Simulation summary

Task: estimate the r2SCAN meta-GGA result for an O atom (bonded to 2 In and 2 Ga; 3.31 Å from the defect) at an O vacancy holding one H (charge -1; as H on metal; the missing O was bonded to 1 In and 2 Ga; nearest metals Ga at 1.6 Å, In at 1.7 Å, Ga at 2.2 Å, Ga at 3.3 Å and In at 3.4 Å) in amorphous In-Ga oxide (In:Ga = 1:5) (remark: such values missed their lab check; a learned potential made the glass; metals trap two of the electrons, and in HSE06 such forms are almost never as stable as charge +1; includes a lasting rearrangement of the glass).
Answer: ¹⁷O C_Q 1.69 MHz and η<sub>Q</sub> 0.69

Task: estimate the PBEsol ΔSCF on r2SCAN+rVV10 geometries result for a Cl atom (bonded to Zr; one of 4 alike) of intact adsorbed ZrCl4 on AlN (10-10) face with all top aluminum sites singly occupied by OH and all top nitrogen sites singly occupied by hydrogen (coverage 1.08 per nm²) (remark: not checked against measurements; the surface is metastable, as it has a lower form).
Answer: chemical shift ΔE<sub>b</sub> of the chlorine 2p3/2 binding energy relative to chlorine bonded to zirconium in ZrCl<sub>4</sub> vapour -2.82 eV

Task: estimate the DD-PBE0 on HSE06 geometries result for a Bi<sub>Hf</sub> center in hafnium silicate [I4<sub>1</sub>/amd, tetragonal] (charge 0, spin 1/2, about D2d symmetry, nucleus: Bi with 8 O at 2.21 to 2.35 Å, part of the defect and with the most spin) (remark: the isotropic part lacks core polarization).
Answer: isotropic ²⁰⁹Bi hyperfine coupling a 36035 MHz and anisotropic ²⁰⁹Bi hyperfine constant b (A∥ = a + 2b) 8.37 MHz

Task: estimate the ωB97X-D3(BJ) result for the TS of the ligand exchange WH<sub>3</sub>Cl<sub>2</sub>(g) + AlH<sub>3</sub>(g) → WH<sub>4</sub>Cl(g) + AlH<sub>2</sub>Cl(g) (doublet path, step 1 of 2).
Answer: Al-Cl bond distance (bond that forms during the reaction) 2.11 Å and Mayer bond order of the new Al–Cl bond made by the reaction 1.15

Task: estimate the r2SCAN-D4//rev-vdW-DF2 result for the sublimation Zr2(C12H22N2Si2)2(NMe2)4(s) → Zr2(C12H22N2Si2)2(NMe2)4(g) (molecular crystal, space group C2/c, 2 formula units per primitive cell) (remark: the same calculation in rev-vdW-DF2 missed its lab check on differences between like compounds).
Answer: energy of sublimation in the static-lattice approximation 179.0 kJ/mol, heat of sublimation at 298 K (approximated as static energy − 2RT) 174.1 kJ/mol and D4 dispersion contribution to the static sublimation energy 134.1 kJ/mol

Task: estimate the transition-state theory on r2SCAN+rVV10 result for the reaction Si-O + H2 → Si-H + H-O of one molecule with one Si-O bond in low-density amorphous SiO<sub>2</sub> (at one 1.62 Å bond picked as typical, with the attacked Si bonded to 4 O, and the leaving O to 2 Si at an angle of 129° to the bond) (remark: not checked against measurements; the glass is a bond-switching model; no tunnelling or back reaction).
Answer: log10 of the frequency factor in s⁻¹ at 25 °C, zero-point term included 9.9, common logarithm of the rate constant in s⁻¹ at T = 400 °C, given a molecule neighboring the bond -9.8, log10 of the reaction rate per bond in s⁻¹ at 400 °C, in equilibrium with the gas at 1 bar -12.9, log10 of the frequency factor in s⁻¹ at 400 °C, zero-point term included 10.0, common logarithm of the rate constant in s⁻¹ at T = 900 °C, given a molecule neighboring the bond -1.5 and log10 of the reaction rate per bond in s⁻¹ at 900 °C, in equilibrium with the gas at 1 bar -4.6

Q: What does rev-vdW-DF2 give for C<sub>2</sub>H<sub>4</sub>-covered Ir(100) (1.19 nm² cell)?
A: The work function for an areal density of 0.8 adsorbates per nm² is 5.41 eV, the q<sub>Bader</sub> per adsorbate (average, 0.8 nm⁻²) is -0.08 e, the work function for an areal density of 1.7 adsorbates per nm² is 5.09 eV, the q<sub>Bader</sub> per adsorbate (average, 1.7 nm⁻²) is -0.11 e, the work function for an areal density of 2.5 adsorbates per nm² is 4.85 eV and the q<sub>Bader</sub> per adsorbate (average, 2.5 nm⁻²) is -0.13 e.

Q: What does r2SCAN+rVV10 give for Hf<sub>0.75</sub>Zr<sub>0.25</sub>O<sub>2</sub> with the monoclinic P21/c structure, Ga acceptors on 12.5% of the cation sublattice, O-site vacancies (3.12%) providing charge compensation (stress-free, one quasi-random Hf21Zr7Ga4O62 cell)?
A: The effective coordination number around O is 3.3 and the average length of bonds to O is 2.098 Å.

Q: What does DD-PBE0 on HSE06 geometries give for a Pd<sub>Al</sub> center in corundum (alumina) (charge -1, spin 1, about C3 symmetry, nucleus: O with 4 Al at 1.82 to 2.01 Å, 4.22 Å from the atom with the most spin, mean of 3 alike) (remark: the sign means little, as η is near 1)?
A: The C<sub>Q</sub>(¹⁷O) is 2.19 MHz.

Task: estimate the r2SCAN meta-GGA result for an O atom (of a hydroxyl; neighbours Zn at 1.98 Å (which has 3 O), In at 2.30 Å (6 O), Zn at 2.40 Å (5 O); H at 0.991 Å; 0.99 Å from the defect) at interstitial H (charge -1; as a hydroxyl; nearest metals Zn at 2.3 Å, In at 2.5 Å, Zn at 2.5 Å, Zn at 2.7 Å and In at 3.0 Å) in amorphous indium zinc oxide with an atomic In:Zn ratio of 1:1 (remark: such values missed their lab check; a learned potential made the glass; it may ionize in a larger cell; metals trap two of the electrons, and in HSE06 such forms are almost never as stable as charge +1; includes a lasting rearrangement of the glass).
Answer: ¹⁷O C_Q 5.22 MHz and η<sub>Q</sub> 0.68

Q: What does HSE06 ΔSCF on r2SCAN+rVV10 geometries give for a surface Hf atom (bonded to 5 O and H, and to 2 C of the adsorbate; 0.8 Å below the adsorbate-free surface's top heavy atom) beside intact adsorbed ZnEt2 on clean monoclinic HfO<sub>2</sub>(001) surface (coverage 0.95 per nm²) (remark: its lab check passed, but had no case like this; the surface is metastable, as it has a lower form; less sure for a transition metal in a compound)?
A: The Hf 4f7/2 chemical shift referenced to the substrate's own Hf 4f7/2 line is 0.12 eV.

Q: What does ωB97M-V/SMD//B3LYP-D4 give for Si–Si bond oxidation in SiH(SiH<sub>3</sub>)<sub>2</sub>-SiH<sub>3</sub> (Si cluster model) by aqueous HO<sub>2</sub>⁻ (4 further explicit waters, etchant at 1 mol/L, multistep oxidation) (remark: this method missed its lab check)?
A: The largest free energy barrier at 25 °C measured from the reactants or any preceding minimum is 51.4 kJ/mol, the per-bond log10 TST rate (rate in s⁻¹) for 1 M etchant at T = 25 °C is 3.8 and the per-bond log_10(k<sub>TST</sub>/L mol⁻¹ s⁻¹) at 25 °C in the dilute limit is 3.8.

Q: What does r2SCAN ΔSCF on r2SCAN+rVV10 geometries give for a surface O atom (bonded to 5 Mg, and to Cl of the adsorbate; 0.2 Å above the adsorbate-free surface's top heavy atom) beside intact adsorbed ClF3 on bare MgO(100) (coverage 0.71 per nm²) (remark: its lab check passed, but had no case like this; at best metastable, as a reacted form is lower; less sure, as electrons probably drifted into a level that the hole pulls down)?
A: The O 1s BE (vs. E<sub>vac</sub> of the adsorbate-free surface, one-point calibration to experiment) is 535.15 eV, the O 1s chemical shift referenced to the substrate's own O 1s line is 1.28 eV and the ΔBE_final(O 1s) vs. substrate peak is -0.69 eV.

Q: What does HSE06 on r2SCAN geometries give for an O atom (bonded to 4 Zn; 2.95 Å from the defect) at interstitial H (charge +1; as a hydroxyl; nearest metals Zn at 2.3 Å, Zn at 2.5 Å, Zn at 2.5 Å, Zn at 2.6 Å and Zn at 2.7 Å) in amorphous gallium zinc oxide with an atomic Ga:Zn ratio of 1:5 (remark: such values missed their lab check; a learned potential made the glass)?
A: The ¹⁷O C_Q is -2.77 MHz.

Q: What does harmonic transition-state theory on optB88-vdW//rev-vdW-DF2 give for the reaction AlH3(N(CH3)3)* → AlH2(N(CH3)3)* + H* on Al-terminated RuAl(100) precovered with 2.5 (EtCp) per nm² (1.61 nm² cell) (remark: the same calculation in rev-vdW-DF2 missed its lab check on clean surfaces' barriers; the layer rearranges into a higher form than its reference, and a lower one may exist; the search may have missed a lower arrangement of the layer; may be too fast, as any rise to the separated fragments isn't counted)?
A: The log10 of the rate constant of the forward reaction in s⁻¹ at 200 °C is -0.3, the log10 of the rate constant of the forward reaction in s⁻¹ at 300 °C is 2.1 and the log10 of the rate constant of the forward reaction in s⁻¹ at 400 °C is 3.9.

Q: What does HSE06 hybrid DFT give for an As vacancy near the HfO<sub>2</sub>/In-terminated InAs(001) interface (5.0 Å into the InAs from interface 1, the upper cation-terminated (001) face of InAs against HfO2, at a site bonded to 4 In, Fermi level at the VBM of InAs, against grey As) (remark: one site in one model; the defect moves or rebonds away from this site; not converged with the cell's size; not checked against measurements)?
A: The formation energy, charge state -3 is 5.53 eV.